Simulation summary

HSE06 on r2SCAN geometries run on amorphous In-Ga-Zn oxide (In:Ga:Zn = 4:2:3), Ga atom (bonded to 4 O; 3.69 Å from the defect) at an O vacancy with one H 2.2 Å away (charge -1; as H on metal; the missing O was bonded to 2 In and 2 Ga; the metals nearest to the vacant site are In at 1.5 Å, Zn at 1.7 Å, In at 2.3 Å, Ga at 2.8 Å and Ga at 3.7 Å) (remark: such values missed their lab check; a learned potential made the glass; metals trap two of the electrons, and in HSE06 such forms are almost never as stable as charge +1; the sign means little, as η is near 1) finished: C_Q(⁷¹Ga) = -18.6 MHz
r²SCAN run on amorphous Ga-Zn oxide (Ga:Zn = 1:1), Ga atom (bonded to 4 O; 3.31 Å from the defect) at an O vacancy holding one H (charge -1; as H on metal; the missing O was bonded to 2 Ga and 1 Zn; nearest metals Ga at 1.2 Å, Ga at 1.7 Å, Zn at 2.7 Å, Ga at 3.5 Å and Zn at 3.6 Å) (remark: such values missed their lab check; a learned potential made the glass; metals trap two of the electrons; the sign means little, as η is near 1) finished: C_Q(⁷¹Ga) = -14.0 MHz, EFG tensor asymmetry = 0.95
LAK on r2SCAN geometries run on amorphous In-Ga oxide (In:Ga = 1:2), Ga atom (bonded to 5 O; 3.89 Å from the defect) at an O vacancy (charge 0; the missing O was bonded to 1 In and 2 Ga; nearest metals Ga at 1.6 Å, In at 1.7 Å, Ga at 1.9 Å, Ga at 3.0 Å and Ga at 3.4 Å) (remark: such values missed their lab check; a learned potential made the glass; the sign means little, as η is near 1) finished: C_Q(⁷¹Ga) = -10.0 MHz
r²SCAN run on In-Ga-Zn oxide (amorphous, 1:3:2 metal atomic ratio), Ga atom (bonded to 4 O; 3.67 Å from the defect) at an O vacancy holding one H (charge +1; as H on metal; the missing O was bonded to 1 Ga and 3 Zn; nearest metals Zn at 1.9 Å, Zn at 1.9 Å, Ga at 2.4 Å, Zn at 3.0 Å and Ga at 3.4 Å) (remark: such values missed their lab check; a learned potential made the glass) finished: C_Q(⁷¹Ga) = -20.7 MHz, EFG tensor asymmetry = 0.89
LAK on r2SCAN geometries run on In-Ga-O in the amorphous phase (In:Ga at. ratio 1:5), Ga atom (bonded to 5 O at 1.91 to 2.05 Å), defect-free, quenched sample 3 (remark: such values missed their lab check; a learned potential made the glass) finished: C_Q(⁷¹Ga) = 22.0 MHz
HSE06 on r2SCAN geometries run on In-Ga-O in the amorphous phase (In:Ga at. ratio 1:1), Ga atom (bonded to 5 O; 3.61 Å from the defect) at an O vacancy holding one H (charge -1; as H on metal; the missing O was bonded to 2 In and 2 Ga; nearest metals Ga at 1.9 Å, In at 2.1 Å, In at 2.2 Å, Ga at 2.3 Å and Ga at 3.6 Å) (remark: such values missed their lab check; a learned potential made the glass; metals trap two of the electrons, and in HSE06 such forms are almost never as stable as charge +1) finished: C_Q(⁷¹Ga) = 18.7 MHz
HSE06 on r2SCAN geometries run on amorphous Ga-Zn oxide (Ga:Zn = 1:2), Ga atom (bonded to 4 O; 3.12 Å from the defect) at interstitial H (charge -1; as H on metal; nearest metals Ga at 1.5 Å, Ga at 2.6 Å, Zn at 2.9 Å, Zn at 3.0 Å and Ga at 3.1 Å) (remark: such values missed their lab check; a learned potential made the glass; usually not the lowest form at this charge; includes a lasting rearrangement of the glass; the sign means little, as η is near 1) finished: C_Q(⁷¹Ga) = 13.4 MHz
LAK on r2SCAN geometries run on In-Ga-Zn oxide (amorphous, 1:1:4 metal atomic ratio), Ga atom (bonded to 4 O at 1.85 to 1.90 Å), defect-free, quenched sample 5 (remark: such values missed their lab check; a learned potential made the glass; the sign means little, as η is near 1) finished: C_Q(⁷¹Ga) = -10.5 MHz